Calculated properties

AuCuZn2 (space group Pmmn), (100) surface, 8.8 Å film
functional: r²SCAN+D3(BJ)-ATM
WF: 4.76 eV

ThSb (space group Pm-3m), (110) surface, 13.5 Å film
functional: v2-sregTM
WF: 3.60 eV

orthorhombic V$_3$Mo intermetallic (space group Cmcm, orthorhombic), (001) surface, 8.6 Å film
functional: DFT (PBEsol)
WF: 4.80 eV

Pt$_2$Pd$_3$Zn$_2$ intermetallic, (100)-oriented film, about 13 Å thick (on the ordered crystal's own axes), with Au for the outermost Pd
functional: vdW-DF-cx
WF: 4.63 eV

(110)-oriented B2 ScZn surface (space group Pm$\bar{3}$m, cubic), 11.7 Å film
functional: hybrid DFT (HSE06)
WF: 3.94 eV

orthorhombic WRh$_3$ intermetallic (space group Pmmn, orthorhombic), (100) surface, 6.5 Å film
functional: DFT (PBEsol)
WF: 5.24 eV

rhombohedral Ta$_6$NbCo$_6$ intermetallic (space group R$\bar{3}$m, rhombohedral), (10$\bar{1}$1) surface, 4.2 Å film
functional: HSEsol
remark: doubtful
WF: 4.23 eV

hexagonal AuAg intermetallic (space group P$\bar{6}$m2, hexagonal), (11$\bar{2}$0) surface, 7.1 Å film
functional: DFT (PBEsol)
WF: 4.80 eV

HfN (space group P63/mmc), (11-20) surface, 4.7 Å film
functional: DFT (r2SCAN)
WF: 3.50 eV
lab value: HfN (Fm-3m): work function = 3.7 eV

Ba5Ca (space group Amm2), (010) surface, 8.5 Å film
functional: DFT (r2SCAN)
WF: 2.35 eV

BaCaAu2 (space group Fm-3m), (110) surface, 10.7 Å film
functional: DFT (PBEsol)
WF: 2.32 eV

Mg2Y3Sc, (101) film, about 14 Å thick ({301} on the underlying tetragonal axes), with In for the outermost Mg
functional: BEEF-vdW
WF: 3.64 eV